DFT results

Task: estimate the r²SCAN result for GaAs (F-43m) with Ca on 1.56% of the Ga sites (3.4×10²⁰ cm⁻³) (periodic array of neutral dopants, at the undoped r2SCAN lattice) (remark: not checked against measurements).
Answer: calculated band gap change due to dopant-induced lattice strain alone -0.060 eV